Computed values

rhombohedral Zr₂Ta₃Ir [R3̄m] by optB88-vdW → density of electronic states g(E) within roughly 0.2 eV on either side of the Fermi level 0.502 states/eV per atom
rhombohedral CaRuPb₂O₆ [R3̄] by revTPSS → density of electronic states g(E) within roughly 0.2 eV on either side of the Fermi level 0.279 states/eV per atom, spin polarization near the Fermi level 43.26 %, largest local magnetic moment (spin contribution) 1.294 Bohr magnetons
LaAgCuGa3 [P-6m2] by GGA-PBEsol → density of electronic states g(E) within roughly 0.2 eV on either side of the Fermi level 0.307 states/eV per atom, free-carrier plasma energy averaged over all directions 5.124 eV, ab-plane unscreened plasma frequency 5.177 eV, Drude plasma energy ħω_p along the c axis 5.017 eV, bulk resistivity × MFP, directional mean 14.49 10⁻¹⁶ Ω m², basal-plane ρλ 14.08 10⁻¹⁶ Ω m²
tetragonal YTiC [P4/nmm], on the lattice of YTiO by r²SCAN → density of electronic states g(E) within roughly 0.2 eV on either side of the Fermi level 0.732 states/eV per atom